First-principles data

| Crystal | Symmetry | Case | Method | Remark | Result |
|---|---|---|---|---|---|
| YSbO4 | Cmmm | - | GGA-PBEsol | doubtful | mean electronic relative permittivity 4.274; long-wavelength refractive index (mean over directions) 2.067 |
| NaPtPO4 | I4/mcm | - | HSE | doubtful: it includes the strain energy of another functional's geometry | formation energy -1.74 eV/atom |
| LuInSe2 | R3m | +1% (0001) biaxial strain | HSE | - | calculated smallest direct gap 2.059 eV; energy relative to the unstrained cell 1.366 meV/atom; mean in-plane stress, positive in tension 0.772 GPa |
| ordered Cd0.4Hg0.6S0.2Te0.8 | Cm | - | GGA-PBEsol | without LO-TO splitting | highest zone-center phonon frequency 256 cm-1 |
| ordered K0.5Rb0.5O | Imm2 | - | DD-r2SCANH | - | calculated band gap 5.56 eV |
| ZrAuGe2 | P4/mmm | - | DFT-LDA | doubtful: the k-mesh, or the interpolation on it, may be too coarse | density of states within about 0.2 eV of the Fermi level 0.405 states/eV per atom |
| IrIn2 | C2/m | +3% biaxial strain in the (001) plane | r²SCAN | - | longest distance from In to its first shell of neighbours 3.326 Å; strain normal to the (001) plane -3.501 % |
| Sr2AgZn | P4/mmm | - | GGA-PBEsol | - | bulk modulus 30 GPa |
| Li5Cl4F | R-3m | - | vdW-DF2 | - | formation energy -2.29 eV/atom |
| ScRh2Ni | P4/mmm | in the ScRh2Pt lattice | HSE | - | density of states within about 0.2 eV of the Fermi level 0.543 states/eV per atom; spin polarisation near the Fermi level -31.29 %; largest spin moment on one atom 1.067 μB |
| ordered ZnGeP1.5Sb0.5 | C2 | -3.6% strain along [010], no Poisson relaxation | r²SCAN | - | lowest optical phonon at the zone centre (negative if imaginary) 79.29 cm⁻¹ |
| Ge5C3 | Cm | +2% (001) biaxial strain | r²SCAN | doubtful: two programs disagree under PBEsol | strain normal to the (001) plane -1.247 % |
| Ag2ZnSn | Cmmm | - | GGA-PBEsol | - | volume 18.2 Å³/atom |
| CoSn2 | I4/mcm | +2.4% strain along [100], no Poisson relaxation | HSE | without LO-TO splitting | highest zone-center phonon frequency 226 cm-1 |
| CdZn3S4 | R3m | - | OFR2 | - | volume 20.6 Å³/atom |
| PtPdNi2Si2 | P4mm | - | PET-OMat-S (machine-learned potential) | - | lowest optical phonon at the zone centre (negative if imaginary) 102.3 cm⁻¹ |
| La3PAs2 | Immm | - | HSE | - | formation energy -1.81 eV/atom |
| Pt3Pd5 | R-3m | in the Pt3Ag5 lattice | HISS | - | calculated band gap 0.00 eV |
| Sr2TiRuO6 | Fm-3m | - | HSEsol | - | largest spin moment on one atom 1.280 μB |
| Zr4CN3 | R-3m | under 9 GPa | r²SCAN | - | volume 11.9 Å³/atom |
| TaNb5In2 | I4/mmm | - | mBEEF | - | volume 18.4 Å³/atom |
| Ca2Sn3 | Immm | - | SOGGA | - | density of states within about 0.2 eV of the Fermi level 0.536 states/eV per atom |
| YNiGa | P-6m2 | - | MACE-MPA-0 (machine-learned potential) | - | formation energy -0.61 eV/atom |
| MgLaPtAu | R3m | - | PET-MAD-S 1.6 (machine-learned potential) | - | lowest optical phonon at the zone centre (negative if imaginary) 75.00 cm⁻¹ |
| MgGaAl | Imma | - | PET-OMAD-S (machine-learned potential) | - | formation energy -0.06 eV/atom |
| ordered In0.625Al0.375N | Cm | - | r2SCAN+SOC | - | calculated smallest direct gap 0.906 eV |
| KCuC2 | P4/mmm | - | SevenNet-l3i5 (machine-learned potential) | - | lowest optical phonon at the zone centre (negative if imaginary) 66.08 cm⁻¹ |
| ReO3-type CaHfF6 | - | - | rSCAN | - | calculated smallest direct gap 8.089 eV |
| AuNiTe2 | R-3m | - | GGA-PBEsol | - | formation energy -0.08 eV/atom |
| CaRuSn | P4/nmm | - | rev-vdW-DF2 | - | density of states within about 0.2 eV of the Fermi level 0.447 states/eV per atom |
| BaPbSe2 | P6_3/mmc | - | DFT-LDA | doubtful: it includes the strain energy of another functional's geometry | formation energy -1.24 eV/atom |
| Fe2BiSbO8 | Immm | [100] axis strained uniaxially by +1.6% | r²SCAN | - | lowest optical phonon at the zone centre (negative if imaginary) 72.88 cm⁻¹ |